Calculated properties

SiCl2CH3 adsorbed on Si/Ti-terminated Ti5Si3(0001); optB88-vdW//rev-vdW-DF2 (remark: the same calculation in rev-vdW-DF2 missed its lab check; the program warned about an electronic state); E_form using CH₄, SiH₄, HCl and H₂ gases as references -3.99 eV
Ir(111) with 3.9×10¹⁴ cm⁻² O adsorbed on the terrace, etch step *IrO2 + *O → IrO3(g) (the Ir is an adatom, and takes O from the terrace), 1.02 nm² cell; RPBE//r²SCAN+rVV10 (remark: not checked against measurements); reaction energy to the adsorbed products, before desorption 0.80 eV